First-principles data

BSiPN4 in #146 (+4.5% equibiaxial strain in (10-10)) was studied in HSE06, where its calculated lowest direct band-gap energy E_dir equals 5.642 eV.